DFT results

Mg3CuO4 (C2/m) was studied in PBEsol, where its density of states within about 0.2 eV of the Fermi level equals 0.403 states/eV per atom, its spin polarisation near the Fermi level equals -99.68 % and its largest spin moment on one atom equals 0.593 μB. Within LDA, Sn2HF (P-4m2) (at 6 GPa) is found to have a density of states within about 0.2 eV of the Fermi level of 0.324 states/eV per atom. Within optB88-vdW, PtSe4Ti (P2/m, No. 10) (remark: doubtful) is found to have a density of states within about 0.2 eV of the Fermi level of 0.251 states/eV per atom. Within PBE+SOC, Ta (Im-3m) is found to have a density of states within about 0.2 eV of the Fermi level of 1.353 states/eV per atom and a mean Fermi velocity of 5.973 10⁵ m/s. Within LDA, RhW (Pm-3m, No. 221) is found to have a density of states within about 0.2 eV of the Fermi level of 1.728 states/eV per atom and a mean Fermi velocity of 3.936 10⁵ m/s. HfSi4Ti3 (Pm, No. 6) was studied in LDA, where its density of states within about 0.2 eV of the Fermi level equals 0.309 states/eV per atom. A sheet of WTaS3Se was studied in PW91, where its density of states within about 0.2 eV of the Fermi level equals 0.483 states/eV per atom. Within PBE+D3(BJ), MoS4V (P-6m2, No. 187) (+1.5% biaxial strain in the (0001) plane, other dimensions held) is found to have a density of states within about 0.2 eV of the Fermi level of 0.290 states/eV per atom, a spin polarisation near the Fermi level of -47.55 % and a largest spin moment on one atom of 0.719 μB. A 2D form of ReS3SeW (+1.5% uniaxial strain in its plane, at right angles to a shortest lattice vector) was studied in rev-vdW-DF2, where its density of states within about 0.2 eV of the Fermi level equals 0.506 states/eV per atom. Within WC, CNa6S (P-6m2, No. 187) is found to have a density of states within about 0.2 eV of the Fermi level of 0.235 states/eV per atom. ScZnTlC2 (P-4m2) (at 5 GPa) was studied in LAK (remark: doubtful), where its density of states within about 0.2 eV of the Fermi level equals 0.099 states/eV per atom. Within r²SCAN, AuInO (Cmme, No. 67) (at 12 GPa) is found to have a density of states within about 0.2 eV of the Fermi level of 0.124 states/eV per atom.